amorphous form of InGaZnO4, O atom (bonded to 1 In, 2 Ga and 1 Zn; 3.33 Å from the defect) at an O vacancy with one H 3.5 Å away (charge -1; as H on metal; the missing O was bonded to 3 In and 1 Ga; the metals nearest to the vacant site are In at 1.6 Å, In at 1.8 Å, In at 2.2 Å, Zn at 3.5 Å and Ga at 3.6 Å); LAK on r²SCAN geometries (remark: such values missed their lab check; a learned potential made the glass; metals trap two of the electrons, and in HSE06 such forms are almost never as stable as charge +1); C_Q(¹⁷O): 3.32 MHz
SrO-terminated tetragonal SrTiO3(001), initially bare, with 2.5 O per nm² each replaced by 2 Br, 1.21 nm² supercell; r²SCAN+rVV10 (remark: a rebuilt layer, which a real surface needn't reach); back-bond scission count per cell: 8
Si(111) covered by 1 ML Cl (one per top Si atom), etch step Cl(g) → Cl (on the site's own Si), with the surface's Si-Si and Si-Si (the named bond) parted, and Si-Cl formed (the first reaction of Cl• near the Si-Si back bond of (*Si)2SiCl2; once the site has reacted with 1 Cl2), 1.15 nm² supercell; transition-state theory on rev-vdW-DF2//r²SCAN+rVV10 (remark: r2SCAN+rVV10 missed its lab check on barriers; an adsorbed atom starts beneath the surface; another bond may react more easily; includes the strain of a crowded layer; semilocal DFT tends to lower or remove radicals' barriers); log10 of the rate coefficient in s⁻¹ for crossing the activation barrier from the adsorbed state, 25 °C: 9.3; log10 of the rate coefficient in s⁻¹ for crossing the activation barrier from the adsorbed state, 250 °C: 10.5; log10 of the rate coefficient in s⁻¹ for crossing the activation barrier from the adsorbed state, 600 °C: 11.2
reaction Si3H8* → SiH3SiH2SiH2* + H* on Si-terminated IrSi(011) (axes b < a < c) precovered with 4.4 PF3 per nm², supercell area of 1.57 nm²; harmonic transition-state theory on RPBE//rev-vdW-DF2 (remark: the reactant is unbound in this method, so this means little); decadic logarithm of the forward rate coefficient in s⁻¹ at 200 °C: -9.8; decadic logarithm of the forward rate coefficient in s⁻¹ at 300 °C: -6.3; decadic logarithm of the forward rate coefficient in s⁻¹ at 400 °C: -3.7
diffusion of the pair of substitutional Sn and a vacancy on Si sites along the coincidence interface of tetragonal MoSi2(110) with Ti-terminated TiN(111), surface cell ratio 4:9, misorientation 0.1°, ε1 = 0.9% and ε2 = 0.6% in TiN; r2SCAN (remark: this method missed its lab check; an idealized interface; may be too low, as the bulk's cell is small); defect segregation energy, E_seg, from the MoSi2 bulk to the boundary (negative for attraction): -1.82 eV
Pt2Si (diplatinum silicide) (I4/mmm, tetragonal), off-center N on the Si site; RPBE (remark: not checked against measurements; only metastable, as the same atoms are lower as a pair); formation energy relative to the most stable N site in the extreme Pt-rich limit, where a native defect has zero formation energy: 0.58 eV
the aqueous equilibrium [Pb(H2O)6]²⁺ + HPO4²⁻ ⇌ [Pb(HPO4)(H2O)4] + 2 H2O, ligand, in any protonation state: phosphate; PBE0-D3(BJ)/SMD//B3LYP-D4 with no outer waters (remark: the same calculation in ωB97M-V/SMD missed its lab check; the method's mean absolute error on like measurements is 10.0 log units); decadic logarithm of the complexation constant at 25 °C: 14.5
O–O-preserving pathway for W–N cleavage by H2O2(aq) in a WO2(OH)-NHWO2OH cluster representing the oxidized surface of tungsten nitride, plus 3 explicit H2O, etchant conc. 1 M, route beginning with attachment of the incoming group to the metal; ωB97M-V/C-PCM//B3LYP-D4 (remark: this method missed its lab check; the change with temperature is unreliable; the metal has fewer neighbors than in many solids, so may react far more easily than its film; the metal may hold too few waters; ωB97M-V's barriers on metals are below measured ones; forms with a further bridge, which can be much lower, were left out); base-10 logarithm of the per-bond Eyring rate in s⁻¹ at 80 °C and an etchant concentration of 1 mol L⁻¹: 7.6